First-principles data

| Crystal | Space group | Case | Theory | Result |
|---|---|---|---|---|
| Tl2InSe3 | Ibam | - | HSE06 | calculated least direct gap 1.10 eV; calculated band gap with spin-orbit coupling 0.89 eV |
| NaTaTe2 | P63/mmc | (10-10) surface, another cut | r2SCAN+rVV10 | surface energy 0.7 J/m² |
| Hf26Ta2Mo4C19N13 | P4/mmm | - | r²SCAN | net moment 0.0 μB per atom |
| CaFe15InSi15O48 | P1 | - | r2SCAN+U | density 4.10 g/cm³; energy above competing phases 23 meV/atom |
| NiPtO2 | R-3m | - | r²SCAN | largest atomic moment 1.11 μB; magnetisation 0.28 T; size of the spin polarisation at Fermi level 79 %; lead of parallel spins over the best other order 25 meV per magnetic atom |
| SrYO | C2/m | - | r2SCAN+rVV10 | net moment 0.0 μB per atom |
| Li3Mg2Be2Al3S10 | P2_1 | - | r²SCAN | density 2.12 g/cm³; energy above competing phases 27 meV/atom; cohesive energy 4.24 eV/atom |
| ScZr3C4(100) | Pm-3m | slab: large | r²SCAN | adsorption energy of F by r2SCAN -0.55 eV |